Computed values

According to HSE06 on r2SCAN geometries, an O atom (bonded to 1 In and 3 Zn; to 1 In and 4 Zn without the defect; 2.43 Å from the defect) at an O vacancy (charge 0; the missing O was bonded to 2 In and 2 Zn; nearest metals Zn at 1.5 Å, In at 1.9 Å, In at 2.4 Å, Zn at 2.6 Å and Zn at 3.0 Å) in non-crystalline In-Zn oxide of metal composition In:Zn = 1:3 (remark: such values missed their lab check; a learned potential made the glass; it may ionize in a larger cell; includes a lasting rearrangement of the glass) has a ¹⁷O C_Q of 2.01 MHz.
According to HSE06 on r2SCAN geometries, an O atom (bonded to 3 Ga and 1 Zn; 2.79 Å from the defect) at an O vacancy (charge 0; the missing O was bonded to 1 In and 2 Ga; nearest metals In at 1.1 Å, Ga at 1.5 Å, Ga at 3.2 Å, Ga at 3.3 Å and Ga at 3.4 Å) in amorphous In-Ga-Zn oxide (In:Ga:Zn = 1:4:1) (remark: such values missed their lab check; a learned potential made the glass; includes a lasting rearrangement of the glass) has a ¹⁷O C_Q of 3.33 MHz.
At the LAK on r2SCAN geometries level, an O atom (bonded to 4 Zn; 3.04 Å from the defect) at interstitial H (charge +1; as a hydroxyl; nearest metals Zn at 2.4 Å, In at 2.7 Å, In at 2.9 Å, Zn at 2.9 Å and In at 2.9 Å) in amorphous InGaZnO4 (a-InGaZnO4) (remark: such values missed their lab check; a learned potential made the glass; includes a lasting rearrangement of the glass) shows a ¹⁷O C_Q of 2.29 MHz.
According to LAK on r2SCAN geometries, an O atom (bonded to 2 In and 2 Zn; 2.94 Å from the defect) at an O vacancy holding one H (charge -1; as H on metal; the missing O was bonded to 3 In and 1 Ga; nearest metals In at 1.6 Å, In at 1.7 Å, In at 2.5 Å, In at 3.3 Å and In at 3.4 Å) in a-In–Ga–Zn–O with cation ratio In:Ga:Zn = 4:1:1 (remark: such values missed their lab check; a learned potential made the glass; it may ionize in a larger cell; metals trap two of the electrons, and in HSE06 such forms are almost never as stable as charge +1) has a ¹⁷O C_Q of -1.86 MHz.
At the HSE06 on r2SCAN geometries level, an O atom (neighbours Ga at 1.91 Å (which has 3 O), Zn at 1.96 Å (4 O), Zn at 2.02 Å (4 O), Zn at 2.05 Å (4 O); 2.48 Å from the defect) at an O vacancy (charge 0; the missing O was bonded to 1 In, 1 Ga and 2 Zn; nearest metals Ga at 1.5 Å, In at 2.0 Å, Zn at 2.1 Å, Zn at 2.8 Å and Zn at 2.9 Å) in amorphous In-Ga-Zn oxide (In:Ga:Zn = 5:1:6) (remark: such values missed their lab check; a learned potential made the glass) shows a ¹⁷O C_Q of -1.02 MHz and a η_Q of 0.59.
At the DFT-r2SCAN level, an O atom (bonded to 2 In, 1 Ga and 1 Zn; 2.95 Å from the defect) at interstitial H (charge -1; as a hydroxyl; nearest metals Zn at 2.2 Å, In at 2.4 Å, In at 2.6 Å, In at 2.7 Å and Ga at 3.0 Å) in a-In–Ga–Zn–O with cation ratio In:Ga:Zn = 3:1:2 (remark: such values missed their lab check; a learned potential made the glass; metals trap two of the electrons, and in HSE06 such forms are almost never as stable as charge +1) shows a ¹⁷O C_Q of 3.32 MHz and a η_Q of 0.78.
According to LAK on r2SCAN geometries, an O atom (bonded to 1 In, 1 Ga and 1 Zn at 1.83 to 2.12 Å) in amorphous In-Ga-Zn oxide (In:Ga:Zn = 1:3:6) (defect-free, quenched sample 2) (remark: such values missed their lab check; a learned potential made the glass) has a ¹⁷O C_Q of 3.74 MHz.
According to HSE06 on r2SCAN geometries, an O atom (bonded to 1 In and 2 Ga at 1.81 to 2.16 Å) (the higher in coupling of 2 such) in non-crystalline In-Ga oxide of metal composition In:Ga = 1:1 (no defects, quench #4) (remark: such values missed their lab check; a learned potential made the glass) has a ¹⁷O C_Q of 5.57 MHz.
At the DFT-r2SCAN level, an O atom (bonded to 3 Ga; 3.04 Å from the defect) at an O vacancy (charge +2; the missing O was bonded to 1 In and 2 Ga; nearest metals Ga at 1.7 Å, Ga at 1.9 Å, In at 2.2 Å, In at 3.2 Å and Ga at 3.5 Å) in amorphous In-Ga oxide (In:Ga = 1:2) (remark: such values missed their lab check; a learned potential made the glass) shows a ¹⁷O C_Q of 5.64 MHz and a η_Q of 0.29.
At the LAK on r2SCAN geometries level, an O atom (bonded to 1 In and 2 Ga; 3.80 Å from the defect) at interstitial H (charge -1; as a hydroxyl; nearest metals Ga at 2.3 Å, In at 2.7 Å, Ga at 2.9 Å, In at 2.9 Å and Ga at 2.9 Å) in amorphous In-Ga-Zn oxide (In:Ga:Zn = 2:2:1) (remark: such values missed their lab check; a learned potential made the glass; metals trap two of the electrons, and in HSE06 such forms are almost never as stable as charge +1) shows a ¹⁷O C_Q of 4.83 MHz.
According to HSE06 on r2SCAN geometries, an O atom (bonded to 3 In and 1 Zn; 2.82 Å from the defect) at an O vacancy (charge +2; the missing O was bonded to 3 In; nearest metals In at 2.2 Å, In at 2.4 Å, In at 2.6 Å, In at 3.2 Å and Zn at 3.3 Å) in amorphous In-Zn oxide (In:Zn = 2:1) (remark: such values missed their lab check; a learned potential made the glass; the sign means little, as η is near 1) has a ¹⁷O C_Q of -2.75 MHz.
At the HSE06 on r2SCAN geometries level, an O atom (bonded to 1 In and 3 Zn; 3.61 Å from the defect) at interstitial H (charge -1; as a hydroxyl; nearest metals Zn at 2.2 Å, Zn at 2.7 Å, In at 2.7 Å, Zn at 2.7 Å and Zn at 2.8 Å) in amorphous In-Ga-Zn oxide (In:Ga:Zn = 1:1:4) (remark: such values missed their lab check; a learned potential made the glass; it may ionize in a larger cell; metals trap two of the electrons, and in HSE06 such forms are almost never as stable as charge +1) shows a ¹⁷O C_Q of 3.36 MHz.
According to DFT-r2SCAN, an O atom (bonded to 1 Ga and 2 Zn at 1.83 to 1.98 Å) (the lower in coupling of 2 such) in amorphous Ga-Zn oxide (Ga:Zn = 1:5) (defect-free, quenched sample 2) (remark: such values missed their lab check; a learned potential made the glass) has a ¹⁷O C_Q of -4.41 MHz and a η_Q of 0.71.
At the LAK on r2SCAN geometries level, an O atom (bonded to 3 In and 1 Ga; 3.25 Å from the defect) at interstitial H (charge -1; as a hydroxyl; nearest metals Ga at 2.4 Å, Zn at 2.5 Å, Ga at 2.8 Å, Ga at 2.9 Å and In at 3.0 Å) in amorphous In-Ga-Zn oxide (In:Ga:Zn = 4:2:3) (remark: such values missed their lab check; a learned potential made the glass; it may ionize in a larger cell; metals trap two of the electrons, and in HSE06 such forms are almost never as stable as charge +1; includes a lasting rearrangement of the glass) shows a ¹⁷O C_Q of -2.46 MHz.
At the LAK on r2SCAN geometries level, an O atom (bonded to 4 In; 2.67 Å from the defect) at interstitial H (charge -1; as H on metal; nearest metals In at 1.8 Å, Zn at 2.0 Å, In at 2.8 Å, In at 2.9 Å and Ga at 2.9 Å) in a-In–Ga–Zn–O with cation ratio In:Ga:Zn = 2:1:1 (remark: such values missed their lab check; a learned potential made the glass; usually not the lowest form at this charge) shows a ¹⁷O C_Q of -0.93 MHz.
At the HSE06 on r2SCAN geometries level, an O atom (bonded to 2 In and 1 Ga; 3.71 Å from the defect) at an O vacancy (charge 0; the missing O was bonded to 2 In and 1 Ga; nearest metals In at 2.2 Å, In at 2.3 Å, Ga at 2.9 Å, In at 3.0 Å and Zn at 3.4 Å) in amorphous In-Ga-Zn oxide (In:Ga:Zn = 2:3:1) (remark: such values missed their lab check; a learned potential made the glass; it may ionize in a larger cell) shows a ¹⁷O C_Q of 4.36 MHz.
At the DFT-r2SCAN level, an O atom (bonded to 2 In, 1 Ga and 1 Zn; 3.24 Å from the defect) at an O vacancy (charge +2; the missing O was bonded to 2 In, 1 Ga and 1 Zn; nearest metals Zn at 1.9 Å, Ga at 2.0 Å, In at 2.4 Å, In at 2.6 Å and Ga at 3.3 Å) in a-In–Ga–Zn–O with cation ratio In:Ga:Zn = 2:1:2 (remark: such values missed their lab check; a learned potential made the glass; the sign means little, as η is near 1) shows a ¹⁷O C_Q of 2.80 MHz and a η_Q of 0.99.
According to HSE06 on r2SCAN geometries, an O atom (bonded to 3 In and 1 Ga at 1.92 to 2.47 Å) in a-In–Ga–Zn–O with cation ratio In:Ga:Zn = 1:3:2 (no defects, quench #1) (remark: such values missed their lab check; a learned potential made the glass) has a ¹⁷O C_Q of 2.57 MHz.
According to HSE06 on r2SCAN geometries, an O atom (bonded to 4 In at 2.10 to 2.51 Å) in amorphous In2O3 (a-In2O3) (no defects, quench #3) (remark: such values missed their lab check; a learned potential made the glass) has a ¹⁷O C_Q of 3.36 MHz.
At the DFT-r2SCAN level, an O atom (bonded to 3 Ga; 2.83 Å from the defect) at interstitial H (charge -1; as H on metal; nearest metals Ga at 1.6 Å, Zn at 1.8 Å, Ga at 2.9 Å, Ga at 3.2 Å and Zn at 3.2 Å) in non-crystalline Ga-Zn oxide of metal composition Ga:Zn = 2:1 (remark: such values missed their lab check; a learned potential made the glass; usually not the lowest form at this charge; includes a lasting rearrangement of the glass) shows a ¹⁷O C_Q of 6.14 MHz and a η_Q of 0.20.
At the HSE06 on r2SCAN geometries level, an O atom (bonded to 4 In; 3.51 Å from the defect) at an O vacancy (charge +2; the missing O was bonded to 3 In; nearest metals In at 2.2 Å, In at 2.3 Å, In at 2.3 Å, In at 3.6 Å and In at 3.6 Å) in non-crystalline In-Ga oxide of metal composition In:Ga = 3:1 (remark: such values missed their lab check; a learned potential made the glass) shows a ¹⁷O C_Q of 1.52 MHz.
At the HSE06 on r2SCAN geometries level, an O atom (bonded to 4 In; 3.49 Å from the defect) at interstitial H (charge +1; as a hydroxyl; nearest metals Zn at 2.3 Å, Zn at 2.5 Å, In at 2.7 Å, Zn at 2.7 Å and In at 2.9 Å) in amorphous In-Zn oxide (In:Zn = 1:1) (remark: such values missed their lab check; a learned potential made the glass; includes a lasting rearrangement of the glass) shows a ¹⁷O C_Q of -0.85 MHz.